TiTaCo in Fddd / r2SCAN / formation energy per atom -0.15 eV atom⁻¹
CsMgMnCl6 in C2 / r2SCAN+U+rVV10 / effective mass of holes at 6° to the a-axis 6.0 mₑ / hole effective mass along b 18 mₑ / m* of holes at 6° from the normal to (001) 27 mₑ